{"compound": "La3Ni2P2N3", "space_group": "I4/mmm", "method": "DFT (r2SCAN)", "bare plasma frequency ω_pl [eV]": 3.09, "Fermi-surface rms average of v_F [×10⁵ m/s]": 3.94, "λ × ρ_0 [×10⁻¹⁶ Ω m²]": 22.0, "ħω_p,min [eV]": 1.19, "maximum plasma frequency [eV]": 3.69, "product of resistivity and electron mean free path along the most favourable axis [×10⁻¹⁶ Ω m²]": 15.7}
{"compound": "B2Pt5", "space_group": "C2/c", "method": "DFT (r2SCAN)", "imaginary part of the dielectric constant due to interband transitions at 3 eV": 12, "imaginary part of the dielectric constant due to interband transitions at 5 eV": 9.1}
{"compound": "LaPd5Si2Y", "space_group": "P4/mmm", "method": "DFT (r2SCAN)", "mean Bader charge on lanthanum atoms [e]": 1.48, "mean Bader charge on yttrium atoms [e]": 1.84, "mean Bader charge on palladium atoms [e]": -0.72, "mean Bader charge on silicon atoms [e]": 0.13}
{"compound": "IrP4Si4", "space_group": "P1", "method": "DFT (r2SCAN)", "formation energy [eV/atom]": -0.35}
{"compound": "CuIr2Ta", "space_group": "I4/mmm", "method": "DFT (r2SCAN)", "imaginary part of the dielectric constant due to interband transitions at 0.5 eV": 56, "imaginary part of the dielectric constant due to interband transitions at 0.75 eV": 36, "imaginary part of the dielectric constant due to interband transitions at 1 eV": 29, "imaginary part of the dielectric constant due to interband transitions at 1.25 eV": 28, "imaginary part of the dielectric constant due to interband transitions at 1.5 eV": 24, "imaginary part of the dielectric constant due to interband transitions at 2 eV": 15}
{"compound": "Ga2NiSe4", "space_group": "P-3m1", "method": "r2SCAN+rVV10", "formation energy [eV/atom]": -0.61}
{"compound": "Cl6KOs", "space_group": "R-3", "method": "r2SCAN+rVV10", "E_hull [meV per atom]": 10, "atomisation energy per atom [eV/atom]": 3.31, "mass per unit volume [g/cm3]": 3.68, "spin-orbit-corrected formation energy per atom [eV/atom]": -1.139}
{"compound": "TiVFe", "space_group": "Amm2", "method": "DFT (r2SCAN)", "nearest-neighbour Fe–Fe distance [angstrom]": 2.36, "d_NN(V–Fe) [angstrom]": 2.36, "d_NN(Ti–Fe) [angstrom]": 2.80, "d_NN(Ti–V) [angstrom]": 2.82}
{"compound": "AlKO5W", "space_group": "C2/c", "method": "DFT (r2SCAN)", "E_hull [meV per atom]": 79, "atomisation energy per atom [eV/atom]": 5.93, "mass per unit volume [g/cm3]": 5.19, "spin-orbit-corrected formation energy per atom [eV/atom]": -2.595}
{"compound": "MgFe2O2(BO3)", "space_group": "Pbam", "method": "r2SCAN+U", "volume per atom [Å³/atom]": 9.8}
{"compound": "BaCu2Pd", "space_group": "R3m", "method": "DFT (r2SCAN)", "magnitude of C_Q(Pd) [MHz]": 180, "highest nuclear quadrupole resonance frequency of palladium [MHz]": 54.0}
{"compound": "As2Ba6NS", "space_group": "P21/c", "method": "r2SCAN+rVV10", "PDOS(E_F) of barium 5d orbitals per eV per atom of Ba": 0.33, "PDOS(E_F) of arsenic 4s orbitals per eV per atom of As": 0.015, "PDOS(E_F) of arsenic 4p orbitals per eV per atom of As": 0.10, "PDOS(E_F) of nitrogen 2p orbitals per eV per atom of N": 0.042, "PDOS(E_F) of sulfur 3p orbitals per eV per atom of S": 0.037}
{"compound": "CuFr5Sb2", "space_group": "R-3m", "method": "r2SCAN+rVV10", "formation energy [eV/atom]": -0.44}
{"compound": "Ni2Y3", "space_group": "Cmmm", "method": "DFT (r2SCAN)", "R at λ = 450 nm [%]": 53, "R at λ = 550 nm [%]": 54, "R at λ = 633 nm [%]": 59, "R at λ = 650 nm [%]": 59}
{"compound": "PdPt4B", "space_group": "C2/c", "method": "DFT (r2SCAN)", "bare plasma frequency ω_pl [eV]": 4.68, "Fermi-surface rms average of v_F [×10⁵ m/s]": 4.21, "λ × ρ_0 [×10⁻¹⁶ Ω m²]": 10.5, "ħω_p,min [eV]": 4.27, "maximum plasma frequency [eV]": 4.97, "product of resistivity and electron mean free path along the most favourable axis [×10⁻¹⁶ Ω m²]": 9.43}
{"compound": "C24H38N4NiO4P2S4", "space_group": "P-1", "method": "r2SCAN+rVV10", "elastic constant C44 [GPa]": 12.5, "elastic constant C55 [GPa]": 9.0, "elastic constant C66 [GPa]": 6.3, "elastic constant C14 [GPa]": -2.6, "elastic constant C15 [GPa]": -1.5, "elastic constant C16 [GPa]": 1.9}